Simulation summary

| Compound | Space group | System | Method | Heat of solution of arsenic on the carbon sublattice [eV] | E_sol(As_C) at the solubility limit [eV] | Volume change per As atom substituting for C [Å^3] |
|---|---|---|---|---|---|---|
| GaV4C3 | P6_3/mmc | single arsenic impurity atom | r2SCAN | 3.42 | 4.32 | 13.2 |
| Zr2GaC | P63/mmc | dilute As solute | r2SCAN | -0.22 | 1.85 | 14.2 |
| rock-salt NbC | Fm-3m | dilute As solute | r2SCAN | 2.99 | 3.42 | 13.4 |